Simulation summary

compound & symmetry & theory & remark & result \\
\hline
yttrium nickel iron oxide Y4Ni3FeO12 & P-1 & HSE06 & - & theoretical E_g 0.00 eV \\
Th-Bi compound ThBi & Pm-3m & r²SCAN+rVV10 & metallic, and in good metals electrons carry most of the heat & bulk modulus divided by modulus of rigidity 2.02; longitudinal acoustic velocity 3.25 km/s; shear-wave speed c_s 1.77 km/s; average sound velocity 1.98 km/s; Debye temperature (Θ_D) 189 K; κ_L,min 0.39 W m⁻¹ K⁻¹ \\
Sr-Ru-Ga compound Sr2RuGa2 & C2/m & r²SCAN & - & formation enthalpy -0.34 eV per atom \\
Br4CaGe & C2/m & HSE06 & - & theoretical minimum direct band gap 3.58 eV; theoretical E_g (with SOC) 3.35 eV \\